DFT (r2SCAN) run on FePt3Ni2 [Cmmm] finished: density of electronic states g(E) within roughly 0.4 eV on either side of the Fermi level = 0.814 states/eV per atom, spin polarization ratio near the Fermi energy = -57.97 %, maximum spin magnetic moment on a single atom = 3.426 μB
DFT-PBEsol run on Co-Sn compound CoSn2 [I4/mcm], Hf_Co, 1 in every 8 substituted finished: density of electronic states g(E) within roughly 0.4 eV on either side of the Fermi level = 0.598 states/eV per atom